HfO2 [Pca21], Ta on Hf's site next to Y on Hf's site; HSE06 hybrid DFT; binding energy of the complex (positive = bound) for Ta<sub>Hf</sub><sup>•</sup> + Y<sub>Hf</sub><sup>×</sup> ⇌ (Ta<sub>Hf</sub>–Y<sub>Hf</sub>)<sup>•</sup> 0.13 eV; binding energy of the complex (positive = bound) for Ta<sub>Hf</sub><sup>•</sup> + Y<sub>Hf</sub>′ ⇌ (Ta<sub>Hf</sub>–Y<sub>Hf</sub>)<sup>×</sup> 0.28 eV; binding energy of the complex (positive = bound) for Ta<sub>Hf</sub><sup>×</sup> + Y<sub>Hf</sub>′ ⇌ (Ta<sub>Hf</sub>–Y<sub>Hf</sub>)′ 0.13 eV